Calculated properties

compound & case & method & net unpaired spin on all magnesium atoms combined [electrons] & net unpaired spin on all nitrogen atoms combined [electrons] & net unpaired spin on all oxygen atoms combined [electrons] & net unpaired spin on all zirconium atoms combined [electrons] \\
\hline
baddeleyite (O2Zr) & Mg_{Zr}–N_{O} pair, charge state +2, total spin 1/2, O site with CN = 3 (avg. O–Zr 2.09 Å), point group ≈ C1 & PBEsol on HSE06 geometries & 0.02 & 0.49 & 0.41 & 0.08 \\